trirutile-type Bi2MgO6, As dopant on a Bi site, 12.5% As doping | DFT-r2SCAN | unit-cell parameter a 4.799 Å | cell length c 9.614 Å | mean dopant–neighbour distance over the 6 closest atoms 1.884 Å | relative change in volume per atom -3.258 %
Ni9Co3Fe2Mn2 (Pmm2), Au dopant on a Ni site (site 7 of 9), 5.56% Au doping | DFT-r2SCAN | unit-cell parameter a 3.572 Å | unit cell dimension b 3.573 Å | cell length c 14.23 Å | mean dopant–neighbour distance over the 12 closest atoms 2.576 Å | relative change in volume per atom 2.530 %